First-principles data

With WC, we obtain for the (0001) CrAl3 surface (P6_3/mmc, no. 194) (6.8 Å film) a magnetic moment per atom of 0.50 Bohr magnetons per atom.
Calculations on Ge5Se3S3 (Cm) with r2SCAN (remark: doubtful: it includes the strain energy of another functional's geometry) yield an E_f of -0.15 eV atom⁻¹.
With PET-OMat-S (machine-learned potential), we obtain for Co3IrAl2Ga2 (Pmmm, no. 47) a B0 of 183 GPa.
With r2SCAN, we obtain for MnVP2O8F2 (P-1) a largest single-site spin moment (m_max) of 3.423 Bohr magnetons.
Calculations on a neutral Mn-on-Zn antisite (next to 8 Rh and 6 Zn) in MnRh3Zn4 (P4/mmm, no. 123) (32-atom cell) with PBEsol yield an average DOS within approximately ±0.4 eV of the Fermi level of 0.575 states/eV per atom, a spin polarization near the Fermi level of -7.19 %, a net spin magnetization integrated over the cell of 16.47 Bohr magnetons and a largest single-site spin moment (m_max) of 3.185 Bohr magnetons.
Calculations on a Cl atom occupying a Se lattice site (site 4 of 6) in BiSb3Se6 (P2_1/m, no. 11) (1 in 24) with HSE06 yield a theoretical widest gap in the density of states around EF of 0.808 eV and a theoretical HOMO-LUMO gap of 0.000 eV.
With MACE-MPA-0 (machine-learned potential), we obtain for a Ga atom occupying a Sn lattice site in NiAs-type SnCu (1 in 16) a substitution energy of 0.09 eV.
Calculations on LiAgSO4 (I-4) with MS0 (remark: doubtful: it includes the strain energy of another functional's geometry) yield an E_f of -1.49 eV atom⁻¹.